Calculated properties

PBE predicts that a ZnCdMgO3(11-20) slab (P3m1) (d_slab = 10.1 Å) has an average nearest-neighbor distance of 1.988 Å, a film thickness t from the outermost nuclear positions of 9.048 Å and a shortest nearest-neighbor distance of 1.862 Å.

PBEsol predicts that an OsHf(110) slab (Pm-3m) (d_slab = 9.1 Å) has an average nearest-neighbor distance of 2.725 Å, a film thickness t from the outermost nuclear positions of 6.850 Å and a shortest nearest-neighbor distance of 2.660 Å.

PBE+D3(BJ) gives a two-dimensional crystal of HfSTe (P3m1) (2 ML) an average nearest-neighbor distance of 2.653 Å, a thickness between the outermost atoms of 9.496 Å and an average interlayer distance d of 6.263 Å.

PBEsol gives an inverse Heusler RuMn2Si(110) slab (d_slab = 4.0 Å) an average nearest-neighbor distance of 2.415 Å, a film thickness t from the outermost nuclear positions of 2.424 Å and a shortest nearest-neighbor distance of 2.372 Å.

PBEsol gives the (100) surface of HgZn2Se3 (Imm2) (4.1 Å film) an average nearest-neighbor distance of 2.406 Å, a film thickness t from the outermost nuclear positions of 2.458 Å and a shortest nearest-neighbor distance of 2.365 Å.

r²SCAN gives a Mo3Nb2(010) slab (C2/m) (d_slab = 13.5 Å) an average nearest-neighbor distance of 2.702 Å, a film thickness t from the outermost nuclear positions of 11.32 Å and a shortest nearest-neighbor distance of 2.637 Å.

PBEsol gives a (001) film of MnO (about 11 Å thick, with Mg for the outermost Mn) an average nearest-neighbor distance of 2.128 Å, a thickness between the outermost atoms of 8.784 Å and a minimum distance d_min from a substitution site to any atom in the rest of the slab of 2.064 Å.

PBE gives a Pt2Mo-type Ni2V(010) slab (Immm) (d_slab = 8.9 Å) an average nearest-neighbor distance of 2.495 Å, a film thickness t from the outermost nuclear positions of 7.133 Å and a shortest nearest-neighbor distance of 2.461 Å.

rVV10 predicts that a two-dimensional crystal of GeBi2Te4 (R-3m) (layer number N = 1) has an average nearest-neighbor distance of 3.080 Å, a thickness between the outermost atoms of 11.21 Å and a cell parameter a of 4.404 Å.

r²SCAN predicts that the (110) surface of NbW4 (I4/mmm) (6.7 Å film) has an average nearest-neighbor distance of 2.690 Å, a film thickness t from the outermost nuclear positions of 4.643 Å and a shortest nearest-neighbor distance of 2.659 Å.

PBE predicts that the (001) surface of PdSn4 (Ccce) (9.8 Å film) has an average nearest-neighbor distance of 2.721 Å, a film thickness t from the outermost nuclear positions of 8.381 Å and a shortest nearest-neighbor distance of 2.678 Å.

PBEsol gives an ordered CoGe0.5Si0.5(100) slab (P2_1) (d_slab = 8.9 Å) an average nearest-neighbor distance of 2.316 Å, a film thickness t from the outermost nuclear positions of 7.678 Å and a shortest nearest-neighbor distance of 2.266 Å.